Simulation summary

Ba₂YTi₃O₈ in P4/mmm; r²SCAN+U; net moment: 0.00 μB/atom